First-principles data

1. bilayer of BiTeI (Te-Bi-I from the bottom) midway between AbC AbC and AbC BcA stacking, stacking sequence read from the bottom up, capital letters denote anions: rev-vdW-DF2 (remark: not checked against measurements; sensitive to the choice of valence shells) ΔE relative to AbC AbC stacking 26.89 meV per unit cell, vdW gap d_vdW (atomic plane to atomic plane) 3.358 Å
2. HfSSe over HfSe2 (Se, Hf and S planes from the bottom up) at the AbC AbC/AbC BcA midpoint stacking, stacking written from the bottom layer up, anion sites capitalized, lattice mismatch fully accommodated by strain: optB86b-vdW (remark: not checked against measurements; sensitive to the choice of valence shells) ΔE relative to AbC AbC stacking 29.98 meV per unit cell, vdW gap d_vdW (atomic plane to atomic plane) 3.205 Å